Crystal & Space group & Method & Result \\
\hline
AlGaOs & #43 & r2SCAN & theoretical density 11.41 g/cm³; energy relative to the most stable decomposition products 20 meV/atom; crystal binding energy relative to isolated atoms 5.28 eV/atom \\
Ba10CuB5N12 & P42/mnm & HSE06 with spin-orbit coupling & theoretical VBM–CBM gap 2.22 eV \\
ThCl2 & #194 & HSE06+D3 & average volume per atom 26.4 Å^3/atom \\
Nowotny–Juza ZnLiP & - & r2SCAN+rVV10 & theoretical density 3.73 g/cm³; energy relative to the most stable decomposition products -132 meV/atom; crystal binding energy relative to isolated atoms 2.93 eV/atom \\